Simulation summary

| Crystal | Space group | System | experimental value | Theory | Result |
|---|---|---|---|---|---|
| NbTaLiNaO6 | R3, rhombohedral | +3.6% biaxial strain in the (0001) plane, other dimensions held | - | DFT (PBE) | strain energy 17.53 meV atom⁻¹; ⟨σ∥⟩ (tension positive) 6.250 GPa |
| Cd2STe | P3m1 | - | - | PET-OMAD-S (machine-learned potential) | C44 8.66 GPa; Voigt-Reuss-Hill Poisson ratio ν_VRH 0.384; longitudinal wave speed cL in a polycrystal 3.407 km s⁻¹; vt (polycrystal) 1.481 km s⁻¹; Debye temperature from elastic wave velocities 161.6 K |
| Sc2AlN3 | C2/m | - | - | PET-OMat-S (machine-learned potential) | formation enthalpy -1.65 eV per atom |
| AlCu3Ag4 | Pmm2, orthorhombic | - | - | CHGNet 0.3.0 (machine-learned potential) | mean atomic volume 15.4 Å³/atom |
| TiNbRu2 | Fm-3m | - | - | DFT (PBE) | mean atomic volume 15.3 Å³/atom |
| Na4TaO4 | I4/m | - | - | DFT (PBE) | volumetric mass density 3.959 g/cm3; average nearest-neighbour interatomic distance 2.103 Å; lattice constant a 8.425 Å; unit cell dimension c 3.981 Å; average of the 4 shortest interatomic distances from the Ta site 1.961 Å |
| PbBr2 | - | 2D slab | - | DFT (PBEsol) | average two-dimensional elastic modulus E2D 14.11 N/m |
| GaMn3N | Pm-3m, cubic | +1% biaxial strain in the (001) plane | - | MACE-MPA-0 (machine-learned potential) | strain energy 1.686 meV atom⁻¹; ⟨σ∥⟩ (tension positive) 2.413 GPa |
| Mg2HgSeTe2 | I-4m2, tetragonal | - | - | DFT-LDA | formation enthalpy -0.72 eV per atom |
| PbYbS2 | R-3m, rhombohedral | - | - | DFT (PBEsol) | volumetric mass density 7.798 g/cm3; average nearest-neighbour interatomic distance 2.832 Å; lattice constant a 4.040 Å; unit cell dimension c 20.08 Å; average of the 6 shortest interatomic distances from the S site 2.873 Å |
| MnS | F-43m, cubic | at 2 GPa | MnS (β, zinc blende, F-43m) at ambient pressure: ordered moment 5 μB (for Mn) | DFT-LDA | density of states within about 0.2 eV of the Fermi energy 0.839 states/eV per atom; ⟨vF⟩ 3.662 10⁵ m/s; spin polarization near the Fermi level -8.45 %; highest spin moment of any atom 3.929 μB |
| AlScO3 | R3c, rhombohedral | - | AlScO3 (perovskite, Pnma): shear modulus 140 GPa (isotropic aggregate) | MACE-MPA-0 (machine-learned potential) | VRH shear modulus G 102.8 GPa; aggregate Young's modulus Y (VRH) 259.0 GPa; C11 367.6 GPa; C12 159.9 GPa; C13 91.52 GPa; C33 249.1 GPa |